Calculated properties

We ran r2SCAN on Y2AgAu4Al3 (No. 115) and found that its unscreened Drude ħω_p is 5.22 eV, its lowest of the three principal unscreened plasma energies is 3.70 eV, its first (lowest) plasmon energy is 10.99 eV, its localized surface plasmon resonance quality factor −ε1/ε2 at 633 nm is 1.4, its absorptance averaged over the solar spectrum in the opaque limit is 32 % and its T_lum (film thickness 10 nm) is 48 %.
We ran r2SCAN+U on brannerite-type CuV2O6 (C2/m) and found that its average Bader volume of Cu is 9.2 Å3, its average Bader volume of V is 6.7 Å3 and its average Bader volume of O is 12.7 Å3.
We ran r2SCAN+rVV10 on Cs2PdAuBr6 (I4/mmm) and found that its formation enthalpy is -1.06 eV per atom.
We ran r2SCAN on NbPt5Zn (No. 123) and found that its Fermi-level DOS including spin-orbit effects is 0.37 per eV per atom and its cohesive energy with SOC is 5.35 eV per atom.
When CuTeF6 (No. 9) is calculated with r2SCAN+U, the magnitude of the Cu spin magnetic moment with spin-orbit coupling is 0.77 μB.
When LuNi7O12 (No. 204) is calculated with r2SCAN+U, the unscreened Drude ħω_p is 2.65 eV, the absorptance averaged over the solar spectrum in the opaque limit is 63 %, the T_lum (film thickness 10 nm) is 58 % and the ⟨ε2^inter⟩ (800–2500 nm) is 13.
We ran r2SCAN on Zr2Fe2Ni5 (C2/m) and found that its μ_Zr is -0.21 μB and its μ_Fe is 2.65 μB.
We ran r2SCAN on CsRbBi2O4 (C2) and found that its calculated direct band gap with SOC is 2.52 eV.
When AgNiBr6 (No. 2) is calculated with HSE06, the calculated E_gap is 0.45 eV.
When Na4CoPd3O8 (No. 12) is calculated with HSE06, the maximum absolute local magnetic moment on Co (atomic-sphere integration) is 1.15 μB.
We ran r2SCAN on Y2ReO5 (No. 87) and found that its net magnetic moment μ is 0.00 μB/atom.
When CsBrF (No. 139) is calculated with r2SCAN+rVV10, the average Bader charge of Cs is 0.89 e, the average Bader charge of Br is -0.08 e and the average Bader charge of F is -0.81 e.